Calculated properties

When LaYCo₂O₆ (R32, No. 155) is calculated with DFT (PBE), the volume is 10.9 Å³/atom. We ran PET-OMat-S (machine-learned potential) on Mg₂SnSiN₄ (Pc, No. 7) and found that its elastic Debye temperature is 613.9 K. We ran PET-OMat-S (machine-learned potential) on tetragonal BaFe₂As₂ (I4/mmm, No. 139) and found that its energy of formation is -0.53 eV/atom. We ran r2SCAN meta-GGA on the (110) surface of VPtNi (Pmmm, No. 47) (4.3 Å thick layer) and found that its density of states within about 0.2 eV of the Fermi level is 0.683 states/eV per atom. When the (100) surface of TaSiAs (P4/nmm, No. 129) (7.0 Å thick layer) is calculated with rVV10, the work function is 4.68 eV. We ran DFT (PBEsol) on the (010) surface of InGaAlAs₃ (Imm2, No. 44) (10.3 Å thick layer) and found that its ionization energy is 4.98 eV. When a (001)-oriented film of TiAl₂ (with a thickness of about 12 Å) is calculated with r2SCAN meta-GGA, the work function is 4.34 eV. When Sb2S3 (C2/m) is calculated with PBE+D3(BJ), the lattice constant a is 14.01 Å, the lattice constant b is 3.796 Å, the lattice constant c is 9.002 Å, the density is 4.734 g/cm³, the mean distance to the nearest neighbour is 2.514 Å and the β of the conventional cell is 95.65 °. When Sb2S3 (stibnite, Pnma) is measured, the density is 4.6276 g/cm³ (X-ray). When the (110) surface of LiMg₂Ag (Fm3̄m, No. 225) (4.7 Å thick layer) is calculated with DFT (PBE), the mean distance to the nearest neighbour is 2.824 Å, the distance between the film's outermost nuclei is 3.077 Å and the shortest distance between two atoms is 2.770 Å. When neutral antisite Se on the Pb sublattice (next to 1 S, 2 Se and 3 Te) in Pb₄SSeTe₂ (P1̄, No. 2) (supercell of 32 atoms) is calculated with DFT (PBE), the computed widest gap near the Fermi level is 0.220 eV and the computed gap between filled and empty levels is 0.220 eV. When CaCu5-type GdCo₅ is calculated with rSCAN (remark: not the ground state), the density of states within about 0.4 eV of the Fermi level is 1.129 states/eV per atom, the spin polarisation near the Fermi level is -73.22 % and the largest spin moment on one atom is 6.606 μB. We ran DFT (PBE) on neutral Cu in an interstitial position in MoSi₂C₃ (P3m1, No. 156) (supercell of 24 atoms) and found that its density of states within about 0.4 eV of the Fermi level is 0.315 states/eV per atom. When a neutral In-on-Ga antisite (6-fold site) in InGaO3 (Cm) (30-atom cell) is calculated with DFT (PBEsol), the mean outward shift of the defect site's first shell of neighbours is 0.128 Å and the largest shift of a host atom is 0.197 Å. We ran DFT (PBE) on WMoC₂ (P3̄m1, No. 164) and found that its density of states within about 0.4 eV of the Fermi level is 0.302 states/eV per atom. When Pb4Te3Se (Pm-3m) is calculated with DFT (PBE), the volume is 34.2 Å³/atom. When ZrMoN₂ (P6̄m2, No. 187) is calculated with DFT (PBE), the lattice constant a is 3.650 Å, the lattice constant c is 4.451 Å, the density is 6.958 g/cm³, the mean distance to the nearest neighbour is 2.107 Å and the shortest distance between two atoms is 2.107 Å.